Simulation summary

Crystal	Symmetry	System	Theory	Density of states N(E) averaged over approximately E_F ± 0.4 eV [states/eV per atom]
Ag1 Ga2 Pd2 Sc1	P-3m1	neutral Pd on the Ag site (PdAg), calculated in a cell of 36 atoms	r2SCAN+SOC	0.417